Computed values

compound, space group, functional, result
AuAgSr₂O₄, C2/m, DFT (r2SCAN), cell volume per atom 15.6 Å³ per atom
Hg₃BeS₄, I4̄2m, GW (G0W0@r²SCAN), theoretical lowest direct band-gap energy E_dir 1.314 eV